AuAl (space group P21/m), interstitial N next to a vacancy of Al, vacancy on the 2e Al site whose nearest neighbor is Au at 2.59 Å, in a hole beside the vacant site, cell with β = 92° by LAK + defect scattering theory (remark: not checked against measurements; only metastable, as the same atoms are lower as a pair) => residual resistivity in the dilute limit (averaged over directions) 35.2 μΩ cm per at.%
tungsten disilicide (WSi2) (space group No. 139), V_W–B_i, in a hole beside the vacant site by LAK + defect scattering theory (remark: not checked against measurements; only the initial slope, as a whole at.% may add far less) => residual resistivity in the dilute limit (averaged over directions) 397 μΩ cm per at.%
nickel disilicide (NiSi2) (space group No. 225), Al on Si's site near Si on Ni's site by PBEsol + defect scattering theory (remark: not checked against measurements; the real crystal may never be dilute in its defects) => residual resistivity in the dilute limit 16.0 μΩ cm per at.%
cobalt disilicide (CoSi2) (space group No. 225), one excess In atom, in a Si site, the original Si pushed off it by RPBE + defect scattering theory (remark: not checked against measurements; less reliable, as a host atom has left its site) => residual resistivity in the dilute limit 17.8 μΩ cm per at.%
calcium monosilicide (CaSi) (space group No. 63), V_Ca–C_i, in a hole beside the vacant site by PBEsol + defect scattering theory (remark: not checked against measurements) => residual resistivity in the dilute limit (averaged over directions) 67.3 μΩ cm per at.%
hafnium disilicide (HfSi2) (space group No. 63), Cl on Si's site near Si on Hf's site by r2SCAN + defect scattering theory (remark: not checked against measurements) => residual resistivity in the dilute limit (averaged over directions) 44.9 μΩ cm per at.%, residual resistivity in the dilute limit (along a) 30.8 μΩ cm per at.%, residual resistivity in the dilute limit (along b) 77.9 μΩ cm per at.%, residual resistivity in the dilute limit (along c) 26.0 μΩ cm per at.%
CuAl (space group No. 12), Cl at a vacancy of Al near Al on Cu's site, replacing one 2a Cu atom, cell with β = 125° by RPBE + defect scattering theory (remark: not checked against measurements) => residual resistivity in the dilute limit (averaged over directions) 16.8 μΩ cm per at.%
Cu3Al (space group No. 59), V_Cu–C_i, 2b-site Cu vacancy (a shorter than b) by LAK + defect scattering theory (remark: not checked against measurements) => residual resistivity in the dilute limit (averaged over directions) 12.7 μΩ cm per at.%
NiSi (space group Pnma), N at a vacancy of Ni near Ni on Si's site by RPBE + defect scattering theory (remark: not checked against measurements; another form has nearly the same energy) => residual resistivity in the dilute limit (averaged over directions) 34.8 μΩ cm per at.%
Al8Mo3 (space group C2/m), interstitial N next to a vacancy of Mo, vacancy on the 4i Mo site, cell with β = 101° by PBEsol + defect scattering theory (remark: not checked against measurements; only the initial slope, as a whole at.% may add far less; may not be converged with the cell's size; may not be converged with the k-points) => residual resistivity in the dilute limit (averaged over directions) 4030 μΩ cm per at.%
Rh (space group Fm-3m), interstitial C next to a vacancy of Rh by r2SCAN + defect scattering theory => residual resistivity in the dilute limit 4.18 μΩ cm per at.%
Al4Ca (space group No. 139), defect formed when C substituted on the Al site rearranges, starting from the Al site at Wyckoff position 4d by r2SCAN + defect scattering theory (remark: not checked against measurements; a host atom left its site as it relaxed; may depend on the cell's size) => residual resistivity in the dilute limit (averaged over directions) 70.1 μΩ cm per at.%, residual resistivity in the dilute limit (along a) 46.9 μΩ cm per at.%, residual resistivity in the dilute limit (along c) 116 μΩ cm per at.%
Ni2Al3 (space group P-3m1), C at a vacancy of Ni near Ni on Al's site, replacing one 2d Al atom by RPBE + defect scattering theory (remark: not checked against measurements; another form has nearly the same energy) => residual resistivity in the dilute limit (averaged over directions) 27.8 μΩ cm per at.%
zirconium disilicide (ZrSi2) (space group No. 63), V_Zr–H_i by LAK + defect scattering theory (remark: not checked against measurements) => residual resistivity in the dilute limit (averaged over directions) 37.0 μΩ cm per at.%
Ru2Si (space group No. 62), off-center substitutional N at the Si site by RPBE + defect scattering theory (remark: not checked against measurements) => residual resistivity in the dilute limit (averaged over directions) 28.1 μΩ cm per at.%